Simulation summary

According to DFT-r2SCAN, the Mo-P complex formed by replacing two Cu atoms with one Mo and one P in Cu in Fm-3m (108-site supercell, 4.46 Å apart, on lattice sites 4.37 Å apart, sharing 2 host neighbours) has a minimum P-Cu distance of 2.49 Å and a displacement of P from the ideal lattice site of 0.06 Å.